r2SCAN meta-GGA predicts that Ta3MoGa2C2 in P3m1, trigonal has a bulk modulus K of 208 GPa.